Calculated properties

r²SCAN gives the copper zirconium fluoride Cu2ZrF8 in #23 an electron m* (∥ b) of 25 m₀. r2SCAN+rVV10 gives C13H13N5O in #2 an effective electron mass at 10° to the [1−10] direction of 1.9 m₀, an effective electron mass at 5° to the [111] direction of 7.3 m₀ and an effective electron mass at 14° to the [11−1] direction of 22 m₀. r²SCAN gives PrWN3 in R3c an electron mass m* in the basal (ab) plane of 1.2 m₀ and a me* along c of 0.86 m₀. r2SCAN+rVV10 gives AgBIF4 in #12 a me* along c of 0.12 m₀. r²SCAN gives the americium vanadium oxide AmVO4 in #70 an electron effective mass along the a axis of 22 m₀, an electron m* (∥ b) of 22 m₀ and a me* along c of 45 m₀. r2SCAN+rVV10 gives C10H20I8S4 in #2 a me* (15° from c*) of 3.8 m₀, an effective electron mass at 20° to the [1−10] direction of 8.9 m₀ and an effective electron mass at 10° to the [110] direction of 38 m₀. r2SCAN+U+rVV10 gives MoH2Br6 in #2 an electron effective mass m* along a direction tilted 3° from the reciprocal axis b* of 0.55 m₀, an electron mass 16° off the a-axis of 7.7 m₀ and a me* (16° from c*) of 8.7 m₀. r2SCAN+rVV10 gives the potassium indium bromide K3InBr4 in #139 an electron mass m* in the basal (ab) plane of 0.34 m₀ and a me* along c of 2.3 m₀. r²SCAN gives the calcium vanadium oxide CaV2O6 in #15 an electron m* at 3° relative to the c axis of 1.8 m₀, an electron m* (∥ b) of 4.2 m₀ and a me* at 3° from the (100) plane normal of 12 m₀. r2SCAN+rVV10 gives Ag2CuBrCl2 in Cmc21 an electron m* (∥ b) of 0.42 m₀, an electron effective mass along the a axis of 0.44 m₀ and a me* along c of 0.58 m₀. r2SCAN+U gives NiTi4P6O24 in #148 an electron mass m* in the basal (ab) plane of 21 m₀ and a me* along c of 28 m₀. r2SCAN+U predicts that the strontium vanadium molybdenum oxide Sr4VMoO8 in #12 has a me* along [101] of 0.48 m₀, an electron m* (∥ b) of 18 m₀ and a me* along [10−1] of 32 m₀. r²SCAN gives the potassium rhodium oxide K4RhO5 in #79 an electron mass m* in the basal (ab) plane of 32 m₀. r2SCAN+rVV10 gives ZnCa2SbAs in #11 an electron m* (∥ b) of 0.46 m₀, a me* at 5° from the (100) plane normal of 0.66 m₀ and an electron m* at 5° relative to the c axis of 1.2 m₀. r²SCAN predicts that the sodium yttrium plutonium sulfide Na2YPuS4 in #10 has an electron m* (∥ b) of 4.1 m₀. r2SCAN+U+rVV10 gives the rubidium magnesium manganese chloride Rb3Mg2MnCl9 in #164 an electron mass m* in the basal (ab) plane of 1.0 m₀ and a me* along c of 1.1 m₀. r²SCAN predicts that Be2Sm2GeO7 in #113 has an electron mass m* in the basal (ab) plane of 0.49 m₀ and a me* along c of 0.65 m₀. r2SCAN+U predicts that CoMgBO4 in #62 has a me* along c of 1.6 m₀ and an electron m* (∥ b) of 3.3 m₀. r2SCAN+rVV10 predicts that C16H12Ag2N8 in P-1 has an effective electron mass at 7° to the [1−10] direction of 4.6 m₀, an effective electron mass at 18° to the [110] direction of 9.2 m₀ and an electron m* at 10° relative to the c axis of 26 m₀. r2SCAN+U gives SrCoF6 in R-3 an electron mass m* in the basal (ab) plane of 10 m₀ and a me* along c of 11 m₀. r²SCAN gives orthorhombic ScPrO3 an electron m* (∥ b) of 1.1 m₀, an electron effective mass along the a axis of 1.9 m₀ and a me* along c of 2.2 m₀. r2SCAN+rVV10 gives the mercury beryllium selenide Hg4BeSe5 in #82 an electron mass m* in the basal (ab) plane of 0.028 m₀ and a me* along c of 0.032 m₀. r2SCAN+rVV10 gives C11H9N3O in #2 an effective electron mass at 6° to the [101] direction of 8.9 m₀ and a me* at 25° from the (100) plane normal of 15 m₀. r²SCAN gives the bismuth aluminum vanadium oxide BiAlV2O8 in #164 an electron mass m* in the basal (ab) plane of 1.3 m₀.